Simulation summary

| Crystal | Symmetry | Method | Conduction-band effective mass [m_e] |
|---|---|---|---|
| ordered GeS0.25Se0.75 | Pmc2_1 | DFT (LDA) | 0.23 |